an extra Y atom in amorphous W39Si23N38, relaxed from the largest voids, mean over sites / r²SCAN (remark: a learned potential made the glass) / net Bader charge on Y at the saddle point of the lowest-barrier jump 1.92 e / volume of the Bader basin of Y at the easiest hop's saddle 13.0 Å^3 / atomic magnetic moment of Y at the saddle of the minimum-barrier hop 0 Bohr magnetons / distance between Y and the closest neighboring atom at the saddle point of the lowest-barrier jump 2.21 Å
H-covered Ge(111) with one adatom bound to each topmost Ge, etch step (*Ge)3GeCl + HCl(g) → (*Ge)2GeCl2 + *GeH (HCl breaking the Ge-Ge back bond), lateral cell size: 1.25 nm² / r2SCAN+rVV10 / ZPE correction to Ea (adsorbed state → TS) -0.07 eV / zero-point correction to the barrier measured from the separated reactants -0.03 eV / ZPE correction to the reactant adsorption energy 0.03 eV / vibrational zero-point correction to the product energy with respect to the infinitely separated reactants 0.05 eV
layered hexagonal (held flat) AlN with Mg on 25% of the cation sites and Hf on 25% of the cation sites, with the dopants filling adjacent basal planes in turn, fully relaxed Al24Mg12Hf12N48 supercell / r2SCAN+rVV10 (remark: not checked against measurements) / relative energy with respect to the wurtzite phase 11.3 meV per formula unit
clean wurtzite ZnO(10-10), ordered monolayer of the thiol C11H24OS (R-SH → RS* + H*, R = 11-hydroxyundecyl, H* on a surface anion), 1-molecule cell, 2.98 molecules/nm² / r2SCAN+rVV10 on rev-vdW-DF2 geometries (remark: this kind of calculation missed its lab check; such changes were mostly too negative) / coating-induced vacuum level shift without band bending -1.69 eV
a Ga vacancy near the interface of SiO2 on the polar faces of Al0.25Ga0.75N, 3.9 Å into the Al0.25Ga0.75N from interface 2, the N face, (000-1), of Al0.25Ga0.75N against SiO2, at a site bonded to 4 N / HSE (remark: one site in one model; a broken-symmetry spin state) / net magnetic moment (spin only) in charge state +1 0.00 Bohr magnetons / shortest N–N internuclear distance across the vacancy with defect charge q = +1 3.47 Å / peak single-atom spin from Hirshfeld population analysis, on N, in the +1 charge state -0.77 Bohr magnetons
Si substituting for Al, with H added, near the a-Al2O3/a-InGaZnO4 interface, z = 0.9 Å into amorphous Al2O3, with z = 0 at interface 1 / HSE (remark: one site in one model; the passivant doesn't stay bonded at the defect; not checked against measurements) / reaction energy for defect passivation using H2 molecules as source or sink of atoms, Fermi level at the middle of the amorphous InGaZnO4 band gap (exothermic negative) -1.97 eV
BH3(a) → BH2(a) + H(a) on the Ir(211) surface with a preadsorbed fluorine density of 14.6 atoms/nm², periodic surface cell of 1.09 square nanometres / RPBE//rev-vdW-DF2 (remark: the layer rearranges into a higher form than its reference, and a lower one may exist; the layer has a lower arrangement that the search missed; the barrier may be far too high, as the path may not begin at the reactant's lowest pose; the saddle has no imaginary mode on a rigid slab; the saddle is mainly another motion than the bond's breaking) / forward activation barrier from the adsorbed reactant 0.25 eV
reaction Al(C2H5)(MeCp)* → Al(C2H5)* + (MeCp)* on Al-terminated D023-ZrAl3(110) / optB88-vdW//rev-vdW-DF2 (remark: this method puts whole depositions too far uphill) / reaction energy with each species adsorbed separately -0.22 eV
adsorbed CH3Br on ZrSi2(021) (axes c < a < b) with Si termination / detailed balance with unit sticking on rev-vdW-DF2 (remark: this method missed its lab check on binding energies) / common logarithm of the desorption rate coefficient k_des in s⁻¹ at 200 °C 9.6 / common logarithm of the desorption rate coefficient k_des in s⁻¹ at 300 °C 10.5 / common logarithm of the desorption rate coefficient k_des in s⁻¹ at 400 °C 11.1
C-site P near the boundary between SiO2 and polar-face 4H-SiC, interface 1 (SiO2 on the silicon face, (0001), of 4H-SiC), 3.8 Å into the 4H-SiC / HISS (remark: one site in one model; the same calculation in HSE06 missed its lab check) / thermodynamic charge-state transition energy (+1/0) measured from the valence band top of 4H-SiC 3.59 eV
the reaction MoHCp(CO)3* → MoH(CO)3* + (Cp)* on Mo(110) precovered with 1.7 (Cp) per nm², 1.75 nm² cell / optB88-vdW//rev-vdW-DF2 (remark: the same calculation in rev-vdW-DF2 missed its lab check on clean surfaces' barriers; only an estimate, as no saddle converged) / TS energy vs. gas-phase reactant -2.62 eV
zincblende gallium(III) phosphide, Nb(Ga) defect, lowest-energy configuration for each charge state / HSE (remark: not checked against measurements) / relaxation volume of the defect with charge +1, electron chemical potential at the VBM 8.4 Å^3 / relaxation volume in charge state +1 with the Fermi level at the conduction band minimum 5.2 Å^3 / lower bound over defect orientations of the formation energy change per unit tensile biaxial strain in the (001) plane, charge +1, Fermi level at VBM -65 meV/% / max. slope of formation energy vs. (001) biaxial tensile strain across orientational variants of the defect, q = +1, EF = VBM -29 meV/% / dE_f/dε for uniaxial stress ∥ [110] (ε > 0 in tension, q = +1, EF = E_VBM, min. over orientations) -32 meV/% / max ∂E_form/∂ε for [110] uniaxial stress, tension positive, maximum taken over orientations, charge state q = +1, εF = VBM -14 meV/%
the gas-phase dissociative ionization e⁻ + NbCl4(SMe) → NbCl3(SMe)⁺ + Cl + 2 e⁻ / CCSD(T)//ωB97X-D3(BJ) (remark: not checked against measurements; some of this molecule's thresholds have a large triples correction) / thermochemical reaction threshold ΔE(0 K) 10.41 eV
parallel bilayer of CdI2-type PbCl2 in AbC CaB stacking, stacking order: bottom → top, anions: uppercase / optB86b-vdW (remark: not checked against measurements) / E − E(AbC AbC) 90.15 meV per unit cell / interlayer distance between facing atomic planes 3.617 Å
solid Fe(C17H31Si)2 (C17H31Si has SMILES CC(C)[Si]([C-]1C=CC(C)(C)C=C1)(C(C)C)C(C)C), molecular crystal, space group P-1, 2 formula units per primitive cell / rev-vdW-DF2 / mass per unit volume 1.168 g/cm³
substitutional Ga on the Nb site in amorphous Ni60Nb40, averaged over the different sites / r²SCAN (remark: a learned potential made the glass) / QB(Ga) -0.08 e / Bader atomic volume of Ga 15.1 Å^3 / m_Ga 0 Bohr magnetons / NN distance around Ga 2.54 Å
β-Ga2O3 (C2/m), Zn on Ga's site next to Zn on Ga's site, charge -1, spin 1/2, on the Ga site with 4 O at a mean 1.84 Å and the Ga site with 4 O at a mean 1.84 Å, about Cs symmetry, nucleus: Ga with 4 O at 1.83 to 1.87 Å, 3.55 Å from the atom with the most spin, mean of 2 alike / HSE (remark: the isotropic part lacks core polarization) / ⁶⁹Ga principal hyperfine coupling constant (smallest in magnitude) -2.37 MHz / middle principal value of A(⁶⁹Ga) by magnitude -3.72 MHz / ⁶⁹Ga principal hyperfine coupling constant (largest in magnitude) -3.75 MHz
tetragonal diplatinum silicide (Pt2Si) (I4/mmm), unsupported 0.81-nm-thick nanosheet with (112) faces, made, 4-monolayer film, J ∥ [1-10], 300 K / r²SCAN (remark: not checked against measurements) / width-normalized ballistic conductance 5.82 G₀/nm / ballistic conductance per unit cross-sectional area 0.553 ×10¹⁵ S/m² / conductance per unit cross section relative to bulk in the ballistic limit 1.03 / conductivity normalised by its bulk value at the same constant τ 0.703
baddeleyite (zirconium dioxide), N(O)-Y(Zr), charge +1, spin 1/2, on the O site with 3 Zr at a mean 2.09 Å, about C1 symmetry, nucleus: Y with 6 O at 2.17 to 2.32 Å and 1 N at 3.02 Å, part of the defect, 3.02 Å from the atom with the most spin / r2SCAN on HSE06 geometries (remark: the isotropic part lacks core polarization) / isotropic HFCC of ⁸⁹Y 0.08 MHz / ⁸⁹Y uniaxial hyperfine constant (A∥ − a_iso)/2 -0.06 MHz
amorphous Si3N4 with 4.3 F and 4.3 NH per nm², etch step (*N)SiF3 + HF(g) + HF(g) → *NH + HF(g) + SiF4(g) (HF breaking the last Si-N back bond, with a second HF as the proton's relay; once the site has reacted with 2 HF), at the Si that starts bonded to F at 1.57, F at 1.57, F at 1.58 and N at 1.68 Å, whose 1.68 Å bond breaks, 1.16 nm² cell / HSE06-D3(BJ)//r2SCAN+rVV10 (remark: r2SCAN+rVV10 missed its lab check on barriers; a higher saddle may lie on the way; a proton is already shared or passed in the adsorbed state; its edge-sharing tetrahedra may be unusually reactive; one patch of a glass that a learned potential made; one site of one small amorphous model; the reference surface relaxed to a lower form; the surface is metastable, as it has a lower form) / intrinsic activation barrier (referenced to the adsorbed reactants) 1.48 eV
amorphous oxide with a metal composition of In:Ga:Zn = 1:2:1, Zn atom (neighbours O at 1.94, 1.95, 2.02 and 2.05 Å; nearest metal Ga at 2.97 Å; 2.21 Å from the defect) at interstitial H (charge +1; as a hydroxyl; nearest metals Zn at 2.2 Å, Zn at 2.6 Å, Ga at 2.7 Å, Ga at 2.8 Å and In at 2.9 Å) / r²SCAN (remark: not checked against measurements; a learned potential made the glass; without the cell's charged background, about 0.2 eV higher per unit of positive charge; with the core hole its sign may differ) / initial-state Zn 1s core-level shift (CLS) from the mean Zn binding energy in the defect-free film 0.06 eV / initial-state zinc 1s core-electron binding energy minus that of the same atom without the defect 0.48 eV
gas-phase dissociative electron attachment e⁻ + Ti(NHMe)(NMe2)3 → Ti(NHMe)(NMe2)2 + NMe2⁻ / r2SCAN-D4//ωB97X-D3(BJ) (remark: not checked against measurements) / thermochemical reaction threshold ΔE(0 K) 2.90 eV
aqueous-phase ligand substitution [Co(H2O)6]²⁺ + C6H12NO4⁻ → [Co(C6H12NO4)(H2O)2]⁺ + 4 H2O, ligand, in any protonation state: bicinate / ωB97M-V/C-PCM//B3LYP-D4 with no outer waters (remark: the same calculation in ωB97M-V/SMD missed its lab check) / log₁₀ K_bind (25 °C) 20.1
amorphous SiO2 slab bearing 4.1 OH per square nanometer of surface, band of the bend of OH bonded to Si (the highest in wavenumber of 3 such; one mode per cell) at the reacting site before the step O-H* + Hf(NEtMe)4 → O-Hf(NEtMe)3* + HNEtMe, slab model with a cell area of 1.5 nm² / GGA-PBEsol (remark: not checked against measurements; one small patch, and a learned potential made the glass; rough, from few k-points) / infrared intensity per cell, sum of the two in-plane polarizations 200 km/mol